Computed values

With DFT (r2SCAN), we obtain for hexagonal molybdenum tetraboride (space group P6_3/mmc, No. 194) a G-modulus of 223 GPa and a Young modulus of 533 GPa.

Calculations on orthorhombic gallium oxide (space group Immm, No. 71) with DFT (r2SCAN) yield an E_form of -1.97 eV atom⁻¹. In the lab, Ga2O3 (C2/m) shows a formation enthalpy of -1091 kJ/mol.

With the RPA on the spins' coupling (on r²SCAN+U's orbitals), we obtain for orthorhombic LiV4OF15 (space group Amm2, No. 38) a RPA energy gain of ferromagnetic over antiparallel alignment of -48 meV per magnetic atom.

With DFT (r2SCAN), we obtain for Ru2HfGe (space group Fm-3m) a mass per unit volume of 12.54 g/cm^3, an energy relative to competing phases of -83 meV atom⁻¹, an E_coh of 6.40 eV atom⁻¹ and a D(EF) of 0.01 per eV per atom.

With r²SCAN+U, we obtain for cubic Ba3Fe3O6(AsO4) (space group P2_13, No. 198) an energy lowering from the most stable collinear to a non-collinear spin structure of 16.3 meV per magnetic atom, an energy gain of noncollinear order at fixed geometry of 22.0 meV per magnetic atom, an E(lowest coplanar or collinear) − E(noncoplanar) of 0.0 meV per magnetic atom, an energy gain ΔE of the lowest spin order identified, collinear or noncollinear, vs. the candidate's own order of 16.3 meV per magnetic atom, an angle between the nearest non-collinear spins of 120 deg and a net magnetisation per magnetic atom with non-collinear spins allowed of 0.00 Bohr magnetons.

Calculations on double perovskite Sr2MgOsO6 with hybrid DFT (HSE06) yield a net magnetic moment μ of 0.00 μB per atom.

Calculations on Cu2Ge2MoTe5 (space group P2/c) with r²SCAN+rVV10 yield a maximum local magnetic moment of 1.83 Bohr magnetons, a saturation magnetic polarisation Js of 0.00 T, an absolute DOS spin polarization at EF of 0.00 % and an energetic preference for ferromagnetism over the lowest-lying alternative ordering of -4 meV per magnetic atom.

With r²SCAN+rVV10, we obtain for monoclinic Ni3PdSb3 (space group C2/c, No. 15) a mass per unit volume of 9.29 g/cm^3, an energy relative to competing phases of 75 meV atom⁻¹, an E_coh of 4.16 eV atom⁻¹ and a D(EF) of 0.47 per eV per atom.

Calculations on triclinic LiSrCuO2 (space group P-1, No. 2) with DFT (r2SCAN) yield an E_form of -1.90 eV atom⁻¹.

Calculations on rhombohedral Sn2WO4 (space group R-3, No. 148) (no spin) with r²SCAN+rVV10 yield a V/N of 15.1 Å³/atom.

Calculations on the (112) surface plane of tetragonal VMn4B3 (space group I4/mcm, No. 140) with DFT (r2SCAN) yield a surface energy per unit area of 2.55 J m⁻².

Calculations on orthorhombic SrCu4O3 (space group Pbcn, No. 60) with DFT (r2SCAN) yield a net magnetic moment μ of 0.00 μB per atom.